Calculated properties

* Ni(CH2CHCH2)Cp adsorbed on Al/Ni-terminated NiAl(110): rev-vdW-DF2 zero-point energy change on adsorption (ΔZPE) 0.02 eV, net adsorbate charge (Bader partitioning of the electron density) 0.03 e, Δφ on adsorption at 0.94 nm² per adsorbate -0.98 eV, ω$_{max}$ of the adsorbate (harmonic) 3153 cm^-1
* SiHF3 adsorbed on Ni-terminated δ-Ni2Si(100) (axes b < a < c): rev-vdW-DF2 (remark: some starts fell apart, so it may be short-lived) zero-point energy change on adsorption (ΔZPE) -0.03 eV, net adsorbate charge (Bader partitioning of the electron density) -0.14 e, Δφ on adsorption at 1.05 nm² per adsorbate 0.62 eV, ω$_{max}$ of the adsorbate (harmonic) 1837 cm^-1
* SiI$_{3}$OCH(CH$_{2}$N(CH$_{3}$)$_{2}$)(CH$_{3}$) fragment on Ni–Si-terminated NiSi (111): rev-vdW-DF2 zero-point energy change on adsorption (ΔZPE) 0.05 eV, net adsorbate charge (Bader partitioning of the electron density) -0.14 e, Δφ on adsorption at 1.54 nm² per adsorbate -0.59 eV, ω$_{max}$ of the adsorbate (harmonic) 3055 cm^-1
* MoOCl(ads) on the mixed Mo–Si termination of tetragonal MoSi$_{2}$(110): rev-vdW-DF2 zero-point energy change on adsorption (ΔZPE) 0.05 eV, net adsorbate charge (Bader partitioning of the electron density) -0.79 e, Δφ on adsorption at 1.25 nm² per adsorbate 0.12 eV, ω$_{max}$ of the adsorbate (harmonic) 726 cm^-1
* NbI$_{4}$ adspecies on the Si termination of NbSi$_{2}$(10$\bar{1}$2): rev-vdW-DF2 (remark: the surface itself rearranges) zero-point energy change on adsorption (ΔZPE) 0.02 eV, net adsorbate charge (Bader partitioning of the electron density) -0.65 e, Δφ on adsorption at 1.53 nm² per adsorbate -0.23 eV, ω$_{max}$ of the adsorbate (harmonic) 217 cm^-1
* CH$_{3}$NCCH$_{2}$* on Ru(10$\bar{1}$1): rev-vdW-DF2 zero-point energy change on adsorption (ΔZPE) 0.07 eV, net adsorbate charge (Bader partitioning of the electron density) -0.61 e, Δφ on adsorption at 0.93 nm² per adsorbate -0.72 eV, ω$_{max}$ of the adsorbate (harmonic) 3103 cm^-1
* N2 adsorbed on Si-terminated C54-TiSi2(111): rev-vdW-DF2 zero-point energy change on adsorption (ΔZPE) 0.06 eV, net adsorbate charge (Bader partitioning of the electron density) -0.28 e, Δφ on adsorption at 1.36 nm² per adsorbate 0.05 eV, ω$_{max}$ of the adsorbate (harmonic) 2128 cm^-1
* SiF$_{2}$* on Mo(111): rev-vdW-DF2 zero-point energy change on adsorption (ΔZPE) 0.03 eV, net adsorbate charge (Bader partitioning of the electron density) -0.79 e, Δφ on adsorption at 1.2 nm² per adsorbate 0.26 eV, ω$_{max}$ of the adsorbate (harmonic) 564 cm^-1